{"formula": "gaseous NiMe2", "case": "name: dimethylnickel", "xc": "ωB97M-V//ωB97X-D3(BJ)", "remark": "a ground state's spin is unsure", "singlet–triplet splitting ΔEST (singlet minus triplet, no ZPE) [eV]": 0.12}
{"formula": "clean (100) face of germanium with p(2×2)-ordered buckled dimers", "case": "band of the Hf-Cl stretch of Cl bonded to Ge and Hf (one mode per cell) at the reacting site after the step HfCl4 → HfCl3* + Cl*, 1.3 nm² cell", "xc": "rev-vdW-DF2", "remark": "the product may have lower forms", "harmonic frequency [cm⁻¹]": 298}
{"formula": "HCl on an otherwise clean Pt(111) surface", "case": "coverage 0.94 per nm², intact", "xc": "r²SCAN+rVV10", "remark": "at best metastable, as a reacted form is lower in r2SCAN+rVV10", "surface distortion energy [eV]": 0.01, "adsorbate distortion energy [eV]": 0.01, "interaction energy of the deformed adsorbate and surface [eV]": -0.37, "non-local dispersion part of the adsorption energy [eV]": -0.18, "ΔZPE_ads [eV]": 0.02, "harmonic wavenumber of the highest-frequency adsorbate mode [cm⁻¹]": 2700}
{"formula": "bridged organosilica glass (SiCOH) with 25% CH2 and 75% O bridges (simulated as Si32C16O48H32)", "case": "one Kr atom", "xc": "PBE0-D3(BJ) on r²SCAN+rVV10 geometries", "remark": "not checked against measurements; the glass is a bond-switching model", "median lowest-site insertion energy E_ins (5 cells, free-gas reference, negative = bound) [eV]": -0.31}
{"formula": "aqueous C10H16N2O8", "case": "singlet, protonated at amine N ×2 and carboxyl O ×2; ligand, in any protonation state: ethylenediaminetetraacetate", "xc": "ωB97M-V/SMD//B3LYP-D4 with no outer waters", "E_HOMO [eV]": -10.020, "LUMO eigenvalue (state may have diffuse character) [eV]": 0.811, "continuum-model energy of solvation [kJ/mol]": -289.6, "μ [D]": 15.64}
{"formula": "a-Al2O3 with OH coverage of 7.2 nm⁻²", "case": "N atom (in C12H33HfN4; bonded to 2 C and Hf; one of 3 alike) of reacted Hf(NEtMe)4 (turned into C12H33HfN4 (with H from the slab, on O)), coverage 0.45 per nm²", "xc": "HSE06 ΔSCF on r²SCAN+rVV10 geometries", "remark": "not checked against measurements; one small patch, and a learned potential made the glass; the surface is metastable, as it has a lower form; other products may be lower", "ΔBE(N 1s) relative to N bonded to 2 C and 1 Hf in Hf(NEtMe)4(g) [eV]": 0.14}
{"formula": "YAG (yttrium aluminum garnet)", "sg": "Ia-3d", "case": "Ti dopant on an Y site, with the pure elements as reservoirs", "xc": "HSE06", "remark": "a hybrid suits this metal reservoir poorly; not checked against measurements", "ΔHf (EF = E_VBM + Eg/2) [eV]": 2.68, "thermodynamically stable charge state at EF = E_VBM + Eg/2 [e]": 0.00, "formation energy E_f of the defect with charge +1 for a Fermi level at the top of the valence band [eV]": -0.28, "formation energy E_f of the defect with charge 0 for a Fermi level at the top of the valence band [eV]": 2.68, "formation energy E_f of the defect with charge -1 for a Fermi level at the top of the valence band [eV]": 7.63}
{"formula": "amorphous In-Zn oxide (In:Zn = 1:1)", "case": "Zn atom (neighbours O at 1.92, 1.98, 1.98 and 2.02 Å; nearest metal Zn at 3.06 Å; 4.19 Å from the defect) at interstitial H (charge 0; as H on metal; nearest metals Zn at 1.7 Å, In at 2.1 Å, In at 2.4 Å, In at 3.0 Å and In at 3.3 Å)", "xc": "r²SCAN", "remark": "a learned potential made the glass; the structure isn't a minimum in HSE06; the isotropic part lacks core polarization; this form is never the stable one in HSE06", "⁶⁷Zn Fermi contact coupling constant [MHz]": -10.2, "smallest-magnitude ⁶⁷Zn A-tensor principal component [MHz]": -7.8, "intermediate-magnitude principal value of the ⁶⁷Zn hyperfine tensor [MHz]": -9.7, "⁶⁷Zn HFC tensor principal value of greatest magnitude [MHz]": -13.3}
{"formula": "Si(100)-(2×1) surface with every surface dimer terminated by one H per atom", "case": "etch step H2O2(g) → H2O (near the surface, with no covalent bond to it) + O (on the site's own Ge and its neighbour Si), with the surface's Ge-Si (the named bond) parted (the first reaction of H2O2 near the Ge-Si dimer bond of (*Si)2(*SiH)GeH; Ge in place of the reacting Si atom), 1.18 nm² cell", "xc": "transition-state theory on HSE06-D3(BJ)//r²SCAN+rVV10", "remark": "r2SCAN+rVV10 missed its lab check on barriers; another bond may react more easily", "log10 r (r in s⁻¹ per free site) from the gas phase at 1 Torr, 25 °C": -12.7, "log10 r (r in s⁻¹ per free site) from the gas phase at 1 Torr, 250 °C": -6.2, "log10 r (r in s⁻¹ per free site) from the gas phase at 1 Torr, 600 °C": -2.5, "log10 of the rate coefficient in s⁻¹ for crossing the activation barrier from the adsorbed state, 25 °C": -5.7, "log10 of the rate coefficient in s⁻¹ for crossing the activation barrier from the adsorbed state, 250 °C": 1.8}
{"formula": "gaseous SeCl2⁻", "case": "doublet, anion of: selenium dichloride", "xc": "ωB97X-D3(BJ)", "Hirshfeld partial charge on selenium [e]": -0.12, "q_Hirshfeld per Cl atom [e]": -0.44, "unpaired spin population on selenium from Hirshfeld analysis": 0.77, "Hirshfeld spin population per Cl atom": 0.12}
{"formula": "alpha-quartz SiO2", "sg": "P3221", "case": "Ge on Si's site next to interstitial O, charge +2, spin 1, about C1 symmetry", "xc": "r²SCAN on HSE06 geometries", "remark": "such values missed their lab check; not corrected for spin contamination; values under 150 MHz may be the supercell's", "DSS [MHz]": 57601, "magnitude of the spin-spin contribution to the fine-structure parameter E [MHz]": 112}
{"formula": "amorphous In-Ga-Zn oxide (In:Ga:Zn = 3:1:2)", "case": "O atom (bonded to 4 In; 2.60 Å from the defect) at an O vacancy holding two H (charge +2; as one H on metal and a hydroxyl; the missing O was bonded to 4 In; nearest metals In at 2.0 Å, In at 2.2 Å, In at 2.3 Å, In at 2.5 Å and Ga at 3.5 Å)", "xc": "r²SCAN", "remark": "such values missed their lab check; a learned potential made the glass; includes a lasting rearrangement of the glass", "oxygen-17 quadrupolar coupling C_Q [MHz]": -2.38, "quadrupolar asymmetry parameter ηQ": 0.41}
{"formula": "the gas-phase reaction MoO2Cl2 + SiH4 → MoO2HCl + SiH3Cl", "xc": "transition-state theory on ωB97M(2)//PBE0-D3(BJ)", "remark": "not checked against measurements", "log10(k_obs/s⁻¹) under pseudo-first-order conditions, 100 Pa co-reactant, 200 °C": -9.2, "log10(k_obs/s⁻¹) under pseudo-first-order conditions, 100 Pa co-reactant, 300 °C": -7.1, "log10(k_obs/s⁻¹) under pseudo-first-order conditions, 100 Pa co-reactant, 400 °C": -5.6}
{"formula": "Al–acac cleavage in Al(CH3CH(CH2)CH3)2(acac)* yielding Al(CH3CH(CH2)CH3)2* + acac* on the Al/Rh-terminated RhAl(110) slab", "case": "acac: acetylacetonate", "xc": "rev-vdW-DF2", "remark": "this method puts whole depositions too far uphill", "energy of reaction with all species adsorbed separately [eV]": 0.38}
{"formula": "hafnia", "sg": "Pca21", "case": "H-Al pair (H_i–Al_Hf), in its lowest form at each charge", "xc": "HSE06", "remark": "not checked against measurements", "lowest eigenvalue of the elastic dipole tensor in charge state 0 (positive for lattice expansion) [eV]": -9.3, "middle principal value of the elastic dipole tensor Pij at q = 0 (positive = expands the crystal) [eV]": -3.2, "P1 in the 0 charge state (elastic dipole principal values ordered P1 ≥ P2 ≥ P3, positive for dilatation of the crystal) [eV]": 7.7}
{"formula": "zirconium mononitride", "sg": "Fm-3m", "case": "free-standing (100) slab, 1.15 nm thick,, 5 atomic layers, 300 K, current along [011]", "xc": "PBEsol on rescaled r²SCAN geometries", "remark": "not checked against measurements", "ballistic conductance per unit width [G₀/nm]": 15.2, "ballistic conductance per unit cross-sectional area [×10¹⁵ S/m²]": 1.04, "per-area ballistic conductance ratio (G/A)/(G/A)_bulk": 0.906, "bulk-normalized conductivity (CRTA, same τ as bulk)": 0.803}